formula  case  theory  remark  ⁷¹Ga C_Q [MHz]
InGaZnO4 quenched into the amorphous state at 270 K ps⁻¹  Ga atom (bonded to 4 O; 3.17 Å from the defect) at interstitial H (charge -1; as H on metal; nearest metals Zn at 1.6 Å, In at 1.8 Å, Zn at 3.0 Å, Ga at 3.2 Å and In at 3.3 Å)  HSE06 on r²SCAN geometries  such values missed their lab check; a learned potential made the glass; usually not the lowest form at this charge; includes a lasting rearrangement of the glass  -22.0